Crystal; Symmetry; Method; N(E) within ~0.4 eV of EF [states/eV per atom]
V4W3; C2/m; mBEEF; 1.001